First-principles data

bare copper(111), reaction Ru(EtCp)2 → Ru(EtCp)* + EtCp* (Ru(EtCp)2 = bis(ethylcyclopentadienyl)ruthenium) at a full inhibitor layer of butylphosphonic acid (bound by BuPO3H2 → PC4H10O3* + ½ H2; 5.4 per nm²), less one molecule per cell,, at a gas pressure of 10 Pa, in a 1.48 nm² simulation cell
functional: transition-state theory on optB88-vdW//r2SCAN+rVV10
remark: not checked against measurements; a surface atom is drawn up, over an unknown barrier; from a constrained structure, not a true saddle; the inhibitors move aside, over an unknown barrier; the reference layer relaxed to a lower form; with estimated vibrations
log10 of the first-order rate constant for reaction of the adsorbed species, in s⁻¹, at 250 °C: -19.5